First-principles data

With DFT-r2SCAN, we obtain for neutral interstitial nitrogen in Pd2Ca3 (P4/mbm) (30-atom cell) a DOS within ~0.4 eV of EF of 0.373 states/eV per atom. With OFR2, we obtain for NbYN2 (Pnma) a DOS within ~0.4 eV of EF of 0.273 states/eV per atom. Calculations on Fe substituting for Pd (site 1 of 4) in MnPd9Ag2 (P4/mmm) (1 in 18) with DFT-r2SCAN yield a DOS within ~0.4 eV of EF of 0.738 states/eV per atom, an electron spin polarization in an energy window around EF of -16.68 %, a total magnetic moment per cell of 15.24 μ_B and a largest atomic spin magnetic moment of 4.174 μ_B. Calculations on gallium incorporated on the germanium sublattice (3-fold site) in PtLaGe2 (P21/m) (1 in 16) with DFT-PBEsol yield a DOS within ~0.4 eV of EF of 0.398 states/eV per atom.